DFT results

| crystal | space group | case | functional | remark | result |
|---|---|---|---|---|---|
| isolated C⁰–Mo⁰ atom pair | - | lowest electronic state found, head-on collision, vs. center-of-mass energy | scalar-relativistic ωB97M-V | not checked against measurements | internuclear separation at closest approach for E = 1 eV 1.279 Å; internuclear separation at closest approach for E = 3 eV 1.239 Å; internuclear separation at closest approach for E = 10 eV 1.144 Å; internuclear separation at closest approach for E = 30 eV 1.003 Å; internuclear separation at closest approach for E = 100 eV 0.807 Å; internuclear separation at closest approach for E = 300 eV 0.605 Å |
| HN(CH3)2 on the (110) surface of tungsten | - | - | RPBE//rev-vdW-DF2 | the same calculation in rev-vdW-DF2 missed its lab check on binding energies | harmonic Gibbs free energy of adsorption at 10 Pa and 200 °C 0.74 eV; harmonic Gibbs free energy of adsorption at 10 Pa and 300 °C 0.99 eV; harmonic Gibbs free energy of adsorption at 10 Pa and 400 °C 1.24 eV |
| amorphous ZrSiO4 | - | reaction Si-O + H2O → Si-OH + H-O of one molecule with one Si-O bond, at one 1.58 Å bond picked as typical, with the attacked Si bonded to 4 O, and the leaving O to 1 Si and 1 Zr at an angle of 140° to the bond, in the product | r2SCAN+rVV10 | a learned potential made the glass; other bonds change too; the attacked bond doesn't fully break | Bader charge on the attacked Si atom 3.25 e; AIM charge on the departing oxygen atom -1.40 e; Bader charge of the molecule-derived O -1.41 e; net Bader charge on the transferring H 0.64 e |
| gaseous Ru(EtCp)2 | - | 10 Pa in 100 Pa of N2 | unimolecular rate theory on r2SCAN-D4//PBE0-D3(BJ) | the same calculation in ωB97M-V missed its lab check on main-group rates | log k upper limit (base 10, k in s⁻¹) for total one-step unimolecular decomposition at 100 °C -22.2; log k upper limit (base 10, k in s⁻¹) for total one-step unimolecular decomposition at 200 °C -13.3; log k upper limit (base 10, k in s⁻¹) for total one-step unimolecular decomposition at 300 °C -7.5; log k upper limit (base 10, k in s⁻¹) for total one-step unimolecular decomposition at 400 °C -3.5; temperature at which the upper bound on the total single-step unimolecular decomposition rate constant reaches 0.01 s⁻¹ 445 °C |
| W_5 cluster adsorbed on bare tetragonal W2N(001) adopting the β-Mo2N structure | - | unreacted on the surface | GGA-PBEsol | the same calculation in r2SCAN+rVV10 missed its lab check; rests on an intact structure that is metastable against reacting with the surface; the surface is metastable, as it has a lower form | energy of the heaped or upright form less the flat-lying form 0.11 eV |
| rutile TiO2 with 2 Gd for Ti and 1 O vacancy in 12 formula units | - | lowest arrangement found, stress-free, space group P1 | HSE06 on r2SCAN+rVV10 geometries | not checked against measurements; the rutile cell is partly reconstructed; the rutile cell can't hold a distortion that may lower it; 4f levels left out | calculated band gap 3.7 eV |
| Si3H8* + Cl* → SiH3SiH2SiH2* + HCl* on Si-terminated RhSi(011) (MnP-type, b < a < c) | - | - | harmonic transition-state theory on rev-vdW-DF2 | this method missed its lab check on barriers; only an estimate, as no saddle converged | log10 of the forward rate constant in site⁻¹ s⁻¹ at 200 °C and unit coverages 1.6; log10 of the forward rate constant in site⁻¹ s⁻¹ at 300 °C and unit coverages 3.8; log10 of the forward rate constant in site⁻¹ s⁻¹ at 400 °C and unit coverages 5.4; log10 of the reverse reaction rate per site in s⁻¹ at unit coverages and 300 °C 4.1 |
| TiN | Fm-3m | Pd(i) center | optB86b-vdW on r2SCAN geometries | not checked against measurements | Pd defect formation energy (reference: elemental bulk Pd) 10.10 eV |